Calculated properties

compound	symmetry	system	functional	remark	result	expt.
(111) silicon face of cubic SiC strained by +2.5% with two-thirds of its sites occupied by fluorine and the rest by bromine	-	-	LDA	counted from the hydrogen-terminated face	Δ(surface stress) -0.261 N/m	-
alpha-Al2O3	R-3c	-	r2SCAN	-	ΔHf -3.31 eV per atom	formation enthalpy -1675.7 kJ/mol (rhombohedral, 298 K)
cubic Gd4Ir3Pd	Im-3m	-	r2SCAN	-	ΔHf -0.80 eV per atom	-
GaP-based alloy (InP fraction: 10%, dopant: Be, doping level: 10^19.1/cm³, growth temp.: 1000 °C, anion share: 0.45)	-	-	r2SCAN	in holes, at the solubility limit	base-10 logarithm of the doping limit per cm³ 20.17	-
α-gallium oxide hydroxide	-	-	HSE06	-	theoretical smallest valence-to-conduction band separation at the same k-point 5.47 eV	GaO(OH) (α, orthorhombic, Pnma): optical gap 5.27 eV (direct allowed, sol-gel film on quartz annealed at 300 C, UV-VIS absorption)
BaSb2F12	P-1	-	r2SCAN+rVV10	-	magnetic moment per atom 0.00 μB/atom	-
SrGeF6	R-3m	-	r2SCAN	-	ΔHf -3.33 eV per atom	-
ThSi2-type barium digermanide	-	-	PBE	-	magnetic moment per atom 0.00 μB/atom	-
monoclinic K3RhBr6	P21/c	-	r2SCAN	-	ρ_calc 3.59 g/cm3; ΔE vs. competing phases 27 meV atom⁻¹; cohesion energy 3.00 eV per atom	-
trigonal Th2N2Te	P-3m1	-	r2SCAN	-	ΔHf -2.00 eV per atom	-
4H-C layer with a thickness of 10 µm and a doping concentration of 2×10¹⁵ cm⁻³	-	-	Band-to-band tunnelling model with HSE06 gap and PBE momentum matrix elements	an upper limit	tunneling current density at breakdown (log10) -20 A/cm²	-
C15 ScAl2	Fd-3m	-	r2SCAN	-	ρ_calc 3.05 g/cm3; ΔE vs. competing phases -52 meV atom⁻¹; cohesion energy 4.27 eV per atom; N(EF) 0.56 per eV per atom	density 3.017 g/cm³ (X-ray density)
tetragonal PbPtS2	P4bm	-	a learned potential, on slabs that it relaxed and DFT didn't	-	average surface energy of the equilibrium crystal shape from slabs relaxed with a machine-learned potential rather than DFT 0.59 J/m^2; relative area of the predominant {hkl} family on the equilibrium crystal shape (ECS), from MLIP-optimized slabs without DFT reoptimization 66 %; flatness of the Wulff construction from slabs optimized with a machine-learned interatomic potential and not with DFT 1; Wulff shape elongation (MLIP-relaxed slabs, no DFT relaxation) 2.56; Wulff particle sphericity Ψ (surface slabs relaxed by a machine-learning force field, not DFT) 0.81	-
hexagonal Mg3Rh	P63cm	H interstitial (H_i)	r2SCAN	-	binding energy for single-H insertion 0.33 eV; V(host + one H atom) − V(host) 2.8 Å^3; ΔM_tot of the cell on adding one H atom 0.00 μB	-
hexagonal BaIr3B2	P6/mmm	-	PBE	-	ρ_calc 14.10 g/cm3; ΔE vs. competing phases 59 meV atom⁻¹; cohesion energy 6.43 eV per atom; N(EF) 0.21 per eV per atom	-
trigonal Ba2Pt (0001)	P-3m1	-	PBE	-	surface energy σ 0.17 J/m^2	-
rhombohedral Tl2CuScCl6	R3	-	r2SCAN+rVV10	-	ΔHf -1.63 eV per atom	-
monoclinic diindium tritelluride (In2Te3)	Cc	-	HSE06	-	theoretical band-gap energy 1.31 eV	In2Te3 (sphalerite, high-temperature, F-43m): band gap 1.0 eV (298 K, approximate)
hexagonal potassium fluorogermanate	P63mc	site: K2	r2SCAN+U ΔSCF estimate, scaled to measurement	-	predicted lowest 4f → 5d excitation energy of Eu²⁺ 4.02 eV	-
copper(II) molybdate-III	-	-	r2SCAN	-	site magnetic moment (max.) 0.65 μB; magnetic polarization J 0.00 T; energy change from FM to the most stable non-FM ordering -22 meV per magnetic atom	-
TlSn2Cl5	I4/mcm	In on Sn's site	r2SCAN+rVV10, against HSE06's band edges	-	donor level below the CBM 2.00 eV; acceptor ionization energy ΔEA from the valence band edge 1.76 eV; depth ΔE of the deepest defect level from the closer of Ec and Ev 1.76 eV	-
cubic Laves phase MgCu2	-	-	r2SCAN	-	ρ_calc 5.97 g/cm3; ΔE vs. competing phases -56 meV atom⁻¹; cohesion energy 3.30 eV per atom; N(EF) 0.38 per eV per atom	density 5.76 g/cm³ (single crystal, 298 K)
monoclinic Ce4B3C4	P2/m	-	r2SCAN+rVV10	-	ΔHf -0.51 eV per atom	-
orthorhombic Mo2Ga3B2	Cmmm	-	r2SCAN+rVV10	-	magnetic moment per atom 0.00 μB/atom	-